DFT results

SrCaSc4O8 (Amm2) | HSE06 | calculated band gap 4.46 eV
C16H11BrO (P1) | PBE0-1/3 | calculated band gap 4.31 eV
zinc silicon diphosphide (Pna21), +0.75% uniaxial strain along [100] | MACE-MPA-0 (machine-learned potential) | energy relative to the unstrained cell 0.369 meV/atom | uniaxial stress, positive in tension 0.794 GPa
V2Ti2O7 (Fd-3m) | CHGNet 0.3.0 (machine-learned potential) | bulk modulus 193 GPa
Hg5S3SeTe (R3m) | HLE17 (remark: doubtful) | density of states within about 0.2 eV of the Fermi level 0.275 states/eV per atom
ZrScGa4 (P6/mmm) | WC (remark: doubtful: it includes the strain energy of another functional's geometry) | energy of formation -0.56 eV per atom
Nb4Al3 (P6/mmm) | mBEEF | energy of formation -0.30 eV per atom
VS2H (R3m) | r2SCAN | calculated band gap 0.99 eV
Ge3Si2C (Cm), +2% biaxial strain in the (001) plane | PBEsol | volume 18.0 Å³ per atom
Sr2W2N5 (C2/m) | vdW-DF-cx | calculated band gap 0.00 eV
Ag2MgCl2Br2 (Cmmm) | r2SCAN | shear modulus (Hill average) 10.39 GPa | Young's modulus (Hill average) 28.24 GPa | Poisson's ratio (Hill average) 0.359 | longitudinal speed of sound in a polycrystal 3.235 km/s | transverse speed of sound in a polycrystal 1.519 km/s
silicon monotelluride (Cmc21) | rev-vdW-DF2 | volume 28.5 Å³ per atom
LiPtPd2 (P4/mmm) | r2SCAN | volume 14.2 Å³ per atom
C3H6MoN2O6 (P21/m), at 1.5 GPa | AK13 (remark: doubtful) | hole mass (harmonic mean over directions) 7.990 m_e
TaNbCo4 (P63mc), spins ferromagnetic | BEEF-vdW | density of states within about 0.4 eV of the Fermi level 1.487 states/eV per atom | spin polarisation near the Fermi level -11.47 % | largest spin moment on one atom 1.033 μB
TiTa2Mo (F-43m) | PBEsol | energy of formation -0.01 eV per atom
SrCdSCl2 (P2/m) | rev-vdW-DF2 | energy of formation -1.76 eV per atom
Pd5Ag2Te (I4mm) | r2SCAN | calculated band gap 0.00 eV
K2ZrTiO6 (Cm), -0.8% uniaxial strain along [100] | r2SCAN+rVV10 (remark: doubtful) | hole mass (harmonic mean over directions) 4.693 m_e
BaCo3Ni2 (P6/mmm), on the lattice of BaRh3Ni2 | PBEsol | net moment 0.97 μB per atom
In3AlAs4 (R-3m), on the lattice of In3AlP4 | r2SCAN (remark: doubtful) | density of states within about 0.2 eV of the Fermi level 0.408 states/eV per atom
CoNi2Ag3Al6 (Pm) | MACE-MPA-0 (machine-learned potential) (remark: without LO-TO splitting) | top optical phonon 335 cm⁻¹
Hf3Se2Te4 (P-3m1) | vdW-DF3-opt1 | energy of formation -0.99 eV per atom
C8H6F3NO (P-1), at 4.5 GPa | rVV10 (remark: without LO-TO splitting) | top optical phonon 3326 cm⁻¹